First-principles data

Within PBEsol, a (010)-oriented surface of Co₂Sm₃Ge₃ in #63 (no spin) is found to have a work function of 2.71 eV.
Within r2SCAN, a (202̄1)-oriented surface of V₃C in #182 is found to have a work function of 3.74 eV.
The (112) surface of TcNi in I41/amd (no spin) was studied in r2SCAN, where its work function equals 4.93 eV.
Within r2SCAN, a (010)-oriented surface of Ni₂LaGeH in #63 (no spin) is found to have a work function of 2.21 eV.
The (103) surface of LaCu2GaGe in P4/nmm was studied in r2SCAN, where its work function equals 3.90 eV.
A (110)-oriented surface of Al₄FeMn₃ in #123 was studied in r2SCAN, where its work function equals 4.52 eV.
Within r2SCAN, the (110) surface of V3Zn2N in P4132 is found to have a work function of 4.26 eV.
Within r2SCAN, a (001)-oriented surface of ZnMn₂N in #63 is found to have a work function of 4.11 eV.